| formula | space group | case | method | remark | result |
|---|---|---|---|---|---|
| monoclinic InGaZnO<sub>4</sub> | P2/m, #10 | interstitial H adjacent to an O self-interstitial (H<sub>i</sub>–O<sub>i</sub>), Ga and Zn ordered in rows, charge +1, on the O site with 1 Ga at 1.94 Å and 3 In at 2.21 to 2.23 Å, atom: Ga with 5 O at 1.86 to 2.11 Å, 2.4 Å from the defect | DFT-r2SCAN | - | Ga Bader charge q (ground state) 1.93 e; Ga Bader charge variation ΔQ with respect to the perfect lattice 0.00 e |
| a-SiO<sub>2</sub> with a surface OH coverage of 4.1 per nm² | - | reaction O-[C3H9Si]* + HfCp(NMe2)3 → O-Hf(C5H5)(NMe2)2* + [C3H9Si]NMe2 (HfCp(NMe2)3 = (cyclopentadienyl)tris(dimethylamido)hafnium) at a full inhibitor layer of (dimethylamino)trimethylsilane (bound by SiMe3(NMe2) + H* → SiC3H9* + C2H7N; 2.8 per nm²), less one molecule per cell,, 1.45 nm² cell | optB88-vdW//r2SCAN+rVV10 | not checked against measurements; one patch of a glass that a learned potential made; the slab has a lower form | ΔE‡ relative to the separated reactants 1.65 eV; activation energy from the adsorbed state 2.68 eV; reaction energy from the separated reactants to the adsorbed products 0.59 eV; reaction energy from the separated reactants to the separated products -0.27 eV |